First-principles data

1. BaMgBiSb in I4/mmm, no. 139: r2SCAN+rVV10 highest ν_NQR(Sb) 230 MHz